Computed values

r2SCAN+rVV10 predicts that Tl5Te3 (I4/mcm) has a transport spin polarisation Pt (negative for minority spin) of 0.0 %, an rms electron velocity at the Fermi level of 4.74 10⁵ m/s, a minimum plasma frequency over all directions of 1.89 eV, a ρλ of 46.2 10⁻¹⁶ Ω m², a ρλ along the best axis of 32.5 10⁻¹⁶ Ω m² and a ρλ along the worst axis of 58.6 10⁻¹⁶ Ω m².
DFT-r2SCAN predicts that SnRbSb (P6_3mc) has a density ρ of 4.61 g/cm3, an energy above the convex hull of competing phases of -31 meV/atom and a cohesive energy per atom of 2.62 eV per atom.